First-principles data

| Compound | Symmetry | Case | Theory | Remark | Result |
|---|---|---|---|---|---|
| manganese monoboride (MnB) | Cmcm | (001) slab, 17.6 Å film | DFT (LDA) | - | density of states within about 0.2 eV of the Fermi energy 0.429 states/eV per atom; electron spin polarization in an energy window around E_F 7.85 %; maximum spin magnetic moment on a single atom 3.100 Bohr magnetons |
| Cd2SeTe | Pmm2 | neutral cadmium vacancy (site 5 of 6), 24-atom cell | DFT-PBEsol | doubtful | total spin moment m_s of the cell 0.275 Bohr magnetons; maximum spin magnetic moment on a single atom 0.035 Bohr magnetons |
| AgCu3Ti2 | P3m1 | - | DFT (LDA) | doubtful: it includes the strain energy of another functional's geometry | formation energy per atom 0.12 eV per atom |
| MoSSe3W | P2/m | 2D form, 2 layers | rVV10 | - | cleavage energy 0.48 J m⁻² |
| K2MgGeS4 | C2 | (100) surface, 7.1 Å film | DFT-HSE06 | - | specific surface energy 0.13 J m⁻² |
| Se3Te5Zn8 | P3m1 | antimony at the tellurium position (site 5 of 5), 1 in 15 | vdW-DF2 | doubtful: it includes the strain energy of another functional's geometry | substitutional energy 1.35 eV |
| Hf2Nb2C3 | P-1 | neutral Nb interstitial, 35-atom cell, from the pure elements | DFT-HSE06 | doubtful: it includes the strain energy of another functional's geometry | E_form 6.56 eV |
| Ga2GeTe | I-42d | - | DFT-r2SCAN | - | formation energy per atom -0.24 eV per atom |
| nickel monoaluminide (NiAl) | I4_1/amd | - | DFT-PBEsol | - | density of states within about 0.4 eV of the Fermi energy 0.276 states/eV per atom |
| Co4Ge2Hf3Si2 | C2/m | yttrium at the hafnium position (6-fold site), 1 in 9 | DFT-HSE06 | - | density of states within about 0.4 eV of the Fermi energy 0.357 states/eV per atom |
| (10-11) CoCu surface | R-3m | 6.4 Å film | EAM (force field) | - | specific surface energy 1.88 J m⁻² |
| CrHf2In | P4/mmm | - | DFT-HSE06 | - | density of states within about 0.2 eV of the Fermi energy 0.424 states/eV per atom; Fermi velocity averaged over the Fermi surface 4.132 10⁵ m/s |
| (001) Cu4S4Zr surface | I-42m | 16.0 Å film | DFT-PBEsol | - | electron affinity χ 4.62 eV |
| Al2BAs3 | Imm2 | (010) surface, 5.7 Å film | DFT-HSE06 | - | theoretical band gap 0.68 eV |
| EuH6Mg2 | P4/mmm | neutral europium antisite on the magnesium site, 36-atom cell | DFT-r2SCAN | - | total spin moment m_s of the cell 35 Bohr magnetons; maximum spin magnetic moment on a single atom 6.759 Bohr magnetons |
| MgZnSnO4 | Imma | - | DFT-PBEsol | - | m_e* 0.28 mₑ |